Calculated properties

## amorphous Ga-Zn oxide (Ga:Zn = 5:1), Ga atom (bonded to 4 O; 3.97 Å from the defect) (the higher in coupling of 2 such) at an O vacancy (charge 0; the missing O was bonded to 3 Ga and 1 Zn; nearest metals Ga at 1.6 Å, Ga at 1.8 Å, Ga at 2.1 Å, Zn at 2.7 Å and Ga at 3.5 Å)
LAK on r2SCAN geometries results
remark: such values missed their lab check; a learned potential made the glass
quadrupole coupling C_Q of ⁷¹Ga: 24.3 MHz

## gaseous GaMe(OtBu), name: (tert-butoxo)(methyl)gallium
binary-encounter-Bethe (BEB) theory on Hartree-Fock orbitals with an ωB97M-V threshold results
remark: this method missed its lab check
peak total electron-impact ionization cross section: 17.9 Å²

## clean Ge(100)-p(2×2) with buckled dimers, reaction MgCp2 → Mg(C5H5)* + C5H5* (dissociative adsorption), 1.28 nm² cell
transition-state theory on HSE06-D3(BJ)//r2SCAN+rVV10 results
remark: r2SCAN+rVV10 missed its lab check on barriers
log10 of the rate constant of crossing the barrier in s⁻¹ (from an intermediate, 100 °C): 6.4
log10 of the rate constant of crossing the barrier in s⁻¹ (from an intermediate, 200 °C): 7.9
log10 of the rate constant of crossing the barrier in s⁻¹ (from an intermediate, 300 °C): 8.8
log10 of the rate constant of crossing the barrier in s⁻¹ (from an intermediate, 400 °C): 9.5

## hydroxylated α-Al₂O₃(0001) with a bridging OH density of 15.3 nm⁻², band of the antisymmetric deformation of CH3 bonded to Al (10 modes per cell) at the reacting site after the step O-SiMe3* + Al2Me6 → O-Al2Me5* + SiMe4 (earlier: SiMe3(NMe2) binds at O-H and loses NMe2 as HNMe2), 1.4 nm² cell
DFT (PBEsol) results
remark: not checked against measurements; the product may have lower forms; rough, from few k-points
infrared intensity (per cell, summed over both in-plane directions): 8.5 km/mol

## SiTi (#62), Mg(Ti) center, rich limits set by the pure elements or spontaneous vacancies, ignoring other compounds
r2SCAN meta-GGA results
remark: not checked against measurements
solution energy (Ti-rich, Mg from bulk Mg): 2.44 eV
solution energy (Si-rich, Mg from bulk Mg): 0.83 eV

## am-Ga₂O₃, O atom (neighbours Ga at 1.83 Å (which has 4 O), Ga at 1.87 Å (4 O), Ga at 1.91 Å (5 O); 3.2 Å from the defect) at an O vacancy (charge +2; the missing O was bonded to 3 Ga; nearest metals Ga at 1.8 Å, Ga at 2.1 Å, Ga at 2.4 Å, Ga at 2.8 Å and Ga at 3.3 Å)
r2SCAN meta-GGA results
remark: not checked against measurements; a learned potential made the glass; the structure isn't a minimum in HSE06; includes a lasting rearrangement of the glass; without the cell's charged background, about 0.2 eV higher per unit of positive charge; with the core hole its sign may differ
initial-state O 1s binding-energy shift (relative to its element's mean in the defect-free film): 0.53 eV
initial-state O 1s binding-energy shift (relative to the same atom without the defect): 0.98 eV

## amorphous HfO₂ with an areal OH density of 6.7 groups/nm², reaction O-H* + O-HfCl3* → (O)2HfCl2* + HCl (later ligand exchange; following O-H* + HfCl4 → O-HfCl3* + HCl; the grafted Hf is bonded to one O and one OH of the surface), 1.19 nm² cell
r2SCAN+rVV10 results
remark: may be largely strain; one patch of a glass that a learned potential made
length of the new Hf-O bond in the product: 1.90 Å

## HfO₄Zr (#7), C(O)–Hᵢ center, on the O site with 2 Hf + 1 Zr neighbours at a mean 2.11 Å, net spin 1 μB at charge 0 and 0 μB at charge -1, in a metastable form at charge -1
HSE06 hybrid DFT results
remark: one charge is never the lowest (negative U); the host also self-traps holes; from an extrapolated curve; such barriers missed their lab check, and real ones can be far lower
classical capture barrier from the configuration-coordinate curves (hole capture at charge -1): 0.88 eV

## molybdenite (MoS₂) (#194), F(S)–O(S) center, 2H polytype, at the measured lattice, charge +1, C3v symmetry
HSE06 hybrid DFT results
mean distance from O to 3 Mo neighbours (for the defect's O): 2.028 Å
mean distance from F to 3 Mo neighbours (for the defect's F): 2.205 Å

## IrSi (#62), Hf(Si) center
PBEsol on r2SCAN geometries results
remark: not checked against measurements
solution energy (against bulk Hf and bulk Si): 0.89 eV

## B4 OZn, migration of the Ni interstitial, path: the lowest for long-range travel within one plane, charge +2
HSE06 hybrid DFT results
remark: a rival form or path lies close; the supercell may bias an open shell's anisotropy; not checked against measurements
lowest principal value of the saddle's elastic dipole less the ground state's orientation average (positive if it expands the crystal): 3.5 eV
middle principal value of the saddle's elastic dipole less the ground state's orientation average (positive if it expands the crystal): 6.3 eV
highest principal value of the saddle's elastic dipole less the ground state's orientation average (positive if it expands the crystal): 7.3 eV

## anatase TiO₂ co-doped with 1 La substituting for Ti and 1 interstitial Li per 16 formula units, lowest arrangement found, stress-free, space group P1, the ideal anatase cell's axes a ≤ b
r2SCAN+rVV10 results
remark: this method missed its lab check; the cell is polar, so this may be a frozen ferroelectric's response
soft-mode frequency along a: 241 cm-1
soft-mode frequency along b: 234 cm-1
soft-mode frequency along c: 307 cm-1
soft-mode share of the ionic permittivity along a: 0.35
soft-mode share of the ionic permittivity along b: 0.42
soft-mode share of the ionic permittivity along c: 0.19

## 4H-CSi (#186), Sc(Si)–v(Si) center, on the quasi-cubic site of Si and the quasi-cubic site of Si, net spin 1 μB at charge 0 and 2 μB at charge -1
DD-r2SCAN results
remark: the same atoms are lower as another defect; the spin is unsure; may be a broken-symmetry spin state; such values missed their lab check
relaxation energy (charge 0, from the geometry of charge -1): 0.51 eV
Huang Rhys factor (charge 0, from the geometry of charge -1): 7.5
effective phonon energy (charge 0, along the 0/-1 configuration coordinate): 62 meV
relaxation energy (charge -1, from the geometry of charge 0): 0.42 eV
Huang Rhys factor (charge -1, from the geometry of charge 0): 7.0
effective phonon energy (charge -1, along the 0/-1 configuration coordinate): 53 meV

## non-crystalline In–Ga–Zn oxide with [In]:[Ga]:[Zn] = 1:3:6, O atom (bonded to 2 Ga and 2 Zn at 1.85 to 2.25 Å), defect-free, quenched sample 8
r2SCAN meta-GGA results
remark: such values missed their lab check; a learned potential made the glass
quadrupole coupling C_Q of ¹⁷O: -2.41 MHz
field-gradient asymmetry η: 0.62

## five-coordinate site of GaF₃(011̄2), reaction Ga* + en(g) → Ga(en)* (en = ethylenediamine) at a top Ga atom (originally bonded to 5 F), 2.01 nm² cell
RPBE//r2SCAN+rVV10 results
remark: not checked against measurements
reaction energy of the ligand's uptake: -1.65 eV

## reaction Ni(CH2CHCH2)(Cp)* → Ni(CH2CCH2)(Cp)* + H* on Si-terminated NiSi2(111) precovered with 5.2 I per nm², 1.15 nm² cell
harmonic transition-state theory on RPBE//rev-vdW-DF2 results
remark: any barrier to entering the layer is left out; may be too fast, as any rise to the separated fragments isn't counted
log10 of the reaction probability per collision from the gas (300 °C, if the layer doesn't block it): -19.9

## diffusion of Cl atoms along the Σ5 (310) symmetric tilt grain boundary ([001] tilt axis) in bcc W
RPBE results
remark: the same calculation in r2SCAN missed its lab check
energy of the substitutional Cl above the most stable state of Cl there: 0.00 eV
energy of the Cl interstitial or interstitialcy above the most stable state of Cl there: 0.32 eV

## gaseous Ta(SH)4, name: tetrakis(sulfanyl)tantalum
binary-encounter-Bethe (BEB) theory on G0W0 levels//ωB97X-D3(BJ) results
remark: not checked against measurements
total electron-impact ionization cross section at 50 eV: 22.4 Å²
total electron-impact ionization cross section at 70 eV: 22.5 Å²
total electron-impact ionization cross section at 100 eV: 21.0 Å²
total electron-impact ionization cross section at 200 eV: 15.7 Å²
total electron-impact ionization cross section at 500 eV: 8.77 Å²
total electron-impact ionization cross section at 1000 eV: 5.21 Å²

## splitting of adsorbed CH₂CHCHCH₂ into adsorbed CH₂CHCHCH and one hydrogen adatom on the silicon-terminated (101̄1) plane of hexagonal MoSi₂
r2SCAN+rVV10//rev-vdW-DF2 results
remark: not checked against measurements
reaction energy (each species adsorbed separately): -0.30 eV

## SiH₃N(CH₃)₂(ads) → SiH₂N(CH₃)₂(ads) + H(ads) over Cp-precovered (1.9 per nm²) Co/Si-terminated CoSi(100), 1.56 nm² cell
RPBE//rev-vdW-DF2 results
remark: it may split as it lands
activation barrier from the adsorbed reactant: 0.05 eV

## CNb (#225), Au diffusing by the vacancy mechanism, on Nb's site, paired with a vacancy of Nb
optB86b-vdW on r2SCAN geometries results
remark: not checked against measurements; the host rearranges differently round the pair and the lone vacancy
solute-vacancy binding energy (positive if they attract): 1.14 eV

## α-cristobalite SiO2(101) with 4.9 single silanols per nm², band of the torsion of OH bonded to Si (mixed with the torsion of NH2 bonded to N; 3 modes per cell) at the reacting site after the step O-MoCl4* + N2H4 → O-MoCl3(NHNH2)* + HCl (earlier: MoCl5 binds at O-H and loses Cl as HCl), 1.6 nm² cell
DFT (PBEsol) results
remark: such values missed their lab check in r2SCAN+rVV10; the product may have lower forms; less sure, as it couples to atoms that were held
harmonic wavenumber (intensity-weighted mean): 584 cm-1

## CH₂OH adsorbed on the Rh(111) surface precovered with 3.0 × 10^14 PF₃/cm², 1.01 nm² cell
rev-vdW-DF2 results
remark: this method missed its lab check on clean surfaces
formation energy (against CH4(g), H2O(g) and H2(g)): 0.80 eV
change in adsorption energy from the clean surface (positive if weaker): -0.11 eV

## reaction Ir(cod)(Cp)* → Ir(cyclo[CCH2CH2CHCHCH2CH2CH])(Cp)* + H* on Ir(211) precovered with 1.6 (Cp) per nm², 1.82 nm² cell, cod: 1,5-cyclooctadiene
rev-vdW-DF2 results
remark: this method missed its lab check on clean surfaces' barriers; an adsorbate's ring lies on the surface, and has nearly left its metal; the barrier may be far too high, as the path may not begin at the reactant's lowest pose
activation barrier from the adsorbed reactant: 0.75 eV

## metathesis reaction MoO₂F₂ + SiH(CH₃)₃ → MoH(O)₂F + SiF(CH₃)₃ in the gas phase
PBE0-D3(BJ)//ωB97X-D3(BJ) results
remark: not checked against measurements
reaction enthalpy at 298 K: -23.8 kJ/mol

## otherwise clean Si(111)-2×2 with adatoms, band of the Si-H stretch of SiH bonded to four Si (one mode per cell) at the reacting site before the step H* + H* → H2(g) (at an adatom and the nearest rest atom (Si-H and Ge-H)), 1.5 nm² cell
rev-vdW-DF2 results
harmonic wavenumber: 2045 cm-1

## amorphous InGaO_x (In/Ga = 1/2), Ga atom (bonded to 4 O; 2.37 Å from the defect) at an O vacancy (charge +2; the missing O was bonded to 3 Ga; nearest metals Ga at 1.9 Å, Ga at 2.1 Å, Ga at 2.4 Å, Ga at 3.1 Å and In at 3.3 Å)
LAK on r2SCAN geometries results
remark: such values missed their lab check; a learned potential made the glass
quadrupole coupling C_Q of ⁷¹Ga: 27.6 MHz

## aqueous reaction between the NH₂O⁻ anion and SiF₃-CH₂SiH₃ (a cluster analogue of SiC or SiCO) that breaks the Si–C linkage, 3 further explicit waters, etchant at 1 mol/L, associative path
ωB97M-V/C-PCM//B3LYP-D4 results
remark: this method missed its lab check
Gibbs energy of the fourth transition state relative to the separated reactants (H transfer, 25 °C): 62.8 kJ/mol
Gibbs energy of the fourth intermediate relative to the separated reactants (adduct, 25 °C): -39.2 kJ/mol
Gibbs energy of the fifth transition state relative to the separated reactants (Si-C breaks and H transfer, 25 °C): 34.2 kJ/mol
Gibbs energy of the product complex relative to the separated reactants (25 °C): -145.2 kJ/mol

## Al₃Ru₂ (#139), O at a vacancy of Ru near Ru on Al's site, replacing one 2a Al atom
RPBE results
remark: not checked against measurements
formation energy relative to that of interstitial O next to a vacancy of Al, vacancy on the 2a Al site: -1.37 eV

## β-Si3N4(0001) with 6.0 NH2 and 6.0 NH per nm², etch step (*N)2(*NH)Ti(NH2) + HF(g) + H2O(g) → (*N)2(*NH)TiF + H2O(g) + NH3(g) (HF replacing NH2, with H2O as the proton's relay; Ti in place of the reacting Si atom), 1.50 nm² cell
transition-state theory on HSE06-D3(BJ)//r2SCAN+rVV10 results
remark: r2SCAN+rVV10 missed its lab check on barriers; a higher saddle may lie on the way; a proton is already shared or passed in the adsorbed state
log10 of the rate constant of crossing the barrier in s⁻¹ (from the adsorbed state, 25 °C): 7.8
log10 of the rate constant of crossing the barrier in s⁻¹ (from the adsorbed state, 250 °C): 9.8
log10 of the rate constant of crossing the barrier in s⁻¹ (from the adsorbed state, 600 °C): 11.0

## rutile O₂Sn, In(Sn)–In(Sn) center, charge -1, spin 1/2, about Cs symmetry, nucleus: In with 6 O at 2.06 to 2.21 Å, part of the defect, 2.21 Å from the atom with the most spin
HSE06 hybrid DFT results
remark: the isotropic part lacks core polarization
principal ¹¹⁵In hyperfine value (smallest in size): -55.2 MHz
principal ¹¹⁵In hyperfine value (middle in size): -55.6 MHz
principal ¹¹⁵In hyperfine value (largest in size): -59.7 MHz

## GaAlSb2 (P-4m2), Ru on Al's site, an ordered alloy
r2SCAN+rVV10 results
remark: this charge state isn't settled
Bader charge of the Ru atom (defect charge -1): -0.28 e